A substitutional In impurity at the Al site in AlSc₂N (space group P6₃/mmc) (on 1 of 8 sublattice sites) was studied in r²SCAN+SOC, where its near-Fermi-level density of states (DOS, window half-width ≈ 0.4 eV) equals 0.504 states/eV per atom.

The (0001) surface plane of Pt₃Fe (space group P6₃/mmc) (8.9 Å thin film) was studied in r2SCAN, where its net magnetization equals 1.18 Bohr magnetons per atom.